We ran r²SCAN shifted to the HSE06 gap on La2InN3 (C2/c) and found that its static refractive index n(0) is 2.69, its electronic contribution to the dielectric constant is 7.24, its index of refraction n for 589 nm light is 2.92, its birefringence in the long-wavelength limit is 0.213, its birefringence at a wavelength of 589 nm is 0.288 and its lowest photon energy with direct absorption coefficient α_dir ≥ 1 μm⁻¹ is 2.68 eV.
We ran r²SCAN shifted to the HSE06 gap on monoclinic CaCuGe2O6 (C2/c, No. 15) and found that its static refractive index n(0) is 1.73, its electronic contribution to the dielectric constant is 3.00, its index of refraction n for 589 nm light is 1.76, its birefringence in the long-wavelength limit is 0.048, its birefringence at a wavelength of 589 nm is 0.052 and its Abbe number (νd) is 37.
When monoclinic Ba3SrU2O9 (C2, No. 5) is calculated with r²SCAN+U shifted to the HSE06 gap, the static refractive index n(0) is 1.97, the electronic contribution to the dielectric constant is 3.89, the index of refraction n for 589 nm light is 2.01, the birefringence in the long-wavelength limit is 0.020, the birefringence at a wavelength of 589 nm is 0.020 and the Abbe number (νd) is 35.
We ran r²SCAN shifted to the HSE06 gap + spin-orbit coupling on rhombohedral BiScS3 (R3c, No. 161) and found that its static refractive index n(0) is 3.07, its electronic contribution to the dielectric constant is 9.43, its index of refraction n for 589 nm light is 3.70, its birefringence in the long-wavelength limit is 0.127, its birefringence at a wavelength of 589 nm is 0.228 and its lowest photon energy with direct absorption coefficient α_dir ≥ 1 μm⁻¹ is 1.80 eV.